[HSE06-D3(BJ)//r2SCAN+rVV10] amorphous HfO2 with 6.7 OH per 100 Å² of surface, reaction Hf(NMe2)4 → HfC8H24N4(H)* (in which the surface's O-H bond parts, with what it took from the surface in brackets; Hf(NMe2)4 = tetrakis(dimethylamido)hafnium) at a full inhibitor layer of butanethiol (bound by BuSH + OH* → C4H9S* + H2O; 3.3 per nm²), less one molecule per cell,, 1.19 nm² surface unit cell (remark: not checked against measurements; from a constrained structure, not a true saddle; one patch of a glass that a learned potential made): saddle-point energy relative to the isolated reactants = -1.03 eV, inhibitor-induced shift in transition-state energy (inhibited minus uninhibited surface, each at its best site) = 1.45 eV
[ωB97M-V//r2SCAN+rVV10] amorphous Al2O3 with 7.2 OH per nm², reaction O-[C4H12NSi]* + AlMe3 → O-AlMe2* + [C4H12NSi]Me (AlMe3 = trimethylaluminium) at a full inhibitor layer of bis(dimethylamino)dimethylsilane (bound by SiMe2(NMe2)2 + H* → SiC4H12N* + C2H7N; 1.8 per nm²), 1.11 nm² cell (remark: not checked against measurements; from a constrained structure, not a true saddle; one patch of a glass that a learned potential made; the slab has a lower form): saddle-point energy relative to the isolated reactants = 0.22 eV, barrier height measured from the adsorbed state = 1.90 eV
[rev-vdW-DF2//r2SCAN+rVV10] model SiOCH: methylated a-SiO2, 2.8 Si-CH3 nm⁻², 1.4 OH nm⁻², reaction O-H* + Ru(EtCp)(dmpd) → O-Ru(EtCp)* + Hdmpd (Ru(EtCp)(dmpd) = (2,4-dimethylpentadienyl)(ethylcyclopentadienyl)ruthenium) at a full inhibitor layer of butylphosphonic acid (bound by BuPO3H2 + OH* → PC4H10O3* + H2O; 0.7 per nm²), 1.45 nm² surface unit cell (remark: not checked against measurements; one patch of a glass that a learned potential made; the slab may have a lower form; the top may be a constrained point on the way into the layer): saddle-point energy relative to the isolated reactants = 1.39 eV, inhibitor-induced shift in transition-state energy (inhibited minus uninhibited surface, each at its best site) = 0.91 eV
[optB88-vdW//r2SCAN+rVV10] bare tungsten(110), reaction Mo(NtBu)2(NMe2)2 → Mo(NtBu)(NMe2)2* + NtBu* (Mo(NtBu)2(NMe2)2 = bis(tert-butylimido)bis(dimethylamido)molybdenum) at a full inhibitor layer of bis(dimethylamino)dimethylsilane (bound by SiMe2(NMe2)2 → SiC4H12N* + C2H6N*; 1.3 per nm²), 1.48 nm² surface unit cell (remark: not checked against measurements; from a constrained structure, not a true saddle; the inhibitors move aside, over an unknown barrier): saddle-point energy relative to the isolated reactants = 4.54 eV, barrier height measured from the adsorbed state = 5.52 eV, inhibitor-induced shift in transition-state energy (inhibited minus uninhibited surface, each at its best site) = 9.03 eV
[r2SCAN+rVV10] bare ruthenium(0001), reaction HfCl4 → HfCl3* + Cl* at a full inhibitor layer of 3-hexyne (bound by hexyne → C6H9* + ½ H2; 3.2 per nm²), less one molecule per cell,, 1.57 nm² surface unit cell (remark: not checked against measurements; the top may be a constrained point on the way into the layer): saddle-point energy relative to the isolated reactants = -0.39 eV, inhibitor-induced shift in transition-state energy (inhibited minus uninhibited surface, each at its best site) = 2.43 eV
[HSE06-D3(BJ)//r2SCAN+rVV10] amorphous Si3N4 with 4.3 NH2 and 4.3 NH per nm², carrying the product of N-H* + Ru(EtCp)(dmpd) → N-Ru(EtCp)* + Hdmpd, reaction Ru(EtCp)* + H2 → RuH* + EtCpH, 1.16 nm² surface unit cell (remark: not checked against measurements; a lower path may exist; its edge-sharing tetrahedra may be unusually reactive; one patch of a glass that a learned potential made; the precursor's own reaction is doubtful; the reference surface relaxed to a lower form; the slab has a lower form; the surface rearranged as it relaxed): saddle-point energy relative to the isolated reactants = 0.71 eV
[rev-vdW-DF2//r2SCAN+rVV10] bare Mo(110), reaction [C2H5O]* + Ru(EtCp)2 → EtCp* + [C2H5O]Ru(EtCp) (Ru(EtCp)2 = bis(ethylcyclopentadienyl)ruthenium) at a full inhibitor layer of ethanol (bound by EtOH → C2H5O* + ½ H2; 5.9 per nm²), 1.54 nm² cell (remark: not checked against measurements; a structure isn't fully relaxed; an inhibitor lifts off the surface, over an unknown barrier; from a constrained structure, not a true saddle): saddle-point energy relative to the isolated reactants = 5.07 eV, barrier height measured from the adsorbed state = 5.66 eV
[rev-vdW-DF2//r2SCAN+rVV10] bare Cu(111), reaction [C4H9S]* + HfCp(NMe2)3 → NMe2* + [C4H9S]Hf(C5H5)(NMe2)2 (HfCp(NMe2)3 = (cyclopentadienyl)tris(dimethylamido)hafnium) at a full inhibitor layer of butanethiol (bound by BuSH → C4H9S* + ½ H2; 6.1 per nm²), 1.48 nm² cell (remark: not checked against measurements; a structure isn't fully relaxed; a surface atom is drawn up, over an unknown barrier; an inhibitor lifts off the surface, over an unknown barrier; from a constrained structure, not a true saddle): saddle-point energy relative to the isolated reactants = 2.76 eV, barrier height measured from the adsorbed state = 3.22 eV
[RPBE//r2SCAN+rVV10] clean TiN(100), reaction triazole → C2H3N3* (with its ring open; triazole = 1,2,4-triazole), 1.16 nm² surface unit cell (remark: r2SCAN+rVV10 missed its lab check on barriers): saddle-point energy relative to the isolated reactants = 1.21 eV
[rev-vdW-DF2//r2SCAN+rVV10] Co native oxide surface model: wurtzite CoO(0001), 5.7 OH/nm², all bridging, reaction [C4H9S]* + MoCl5 → Cl* + [C4H9S]MoCl4 at a full inhibitor layer of butanethiol (bound by BuSH + OH* → C4H9S* + H2O; 5.7 per nm²), less one molecule per cell,, 1.40 nm² surface unit cell (remark: not checked against measurements; from a constrained structure, not a true saddle; its electronic state is in doubt; the top may be a constrained point on the way into the layer; this method nearly closes the oxide's gap): saddle-point energy relative to the isolated reactants = 0.48 eV